Simulation summary

formula	space group	case	method	remark	E_vac − E_CBM [eV]
Bi2PbPo4	R-3m	isolated sheet, 1-layer slab	r2SCAN+rVV10	-	4.3
Pt3SeS5	Cm	sheet, 1 layer	mTASK	doubtful	3.9
BiCaBaBr(10-11) surface	R-3m	thickness t = 13.5 Å	HISS	-	1.8
BeCsCl3(110) surface	C2/m	thickness t = 7.0 Å	hybrid DFT (HSE06)	-	1.0
SnCu2Br6	R-3	isolated sheet, 1-layer slab	rVV10	-	6.0
Tl2HSBr(100) surface	P2_1/m	thickness t = 12.0 Å	DFT (r2SCAN)	-	2.8
Sc2Te3	R-3	(11-20) surface, 10.6 Å film	EV93	-	4.5
YKFr2Br6(110) surface	Fm-3m	thickness t = 8.2 Å	DFT (r2SCAN)	-	1.7
Zn2MgSSe2(11-20) surface	P3m1	thickness t = 4.0 Å	AM05	-	2.8
Pt3PdS8	R-3m	sheet, 1 layer	r2SCAN+D3(BJ)	-	5.2
Ga2GeS(110) surface	I-42d	thickness t = 15.8 Å	OFR2	-	3.9
KLiZnTe2	I-4m2	(100) surface, 17.3 Å film	DFT (r2SCAN)	-	2.9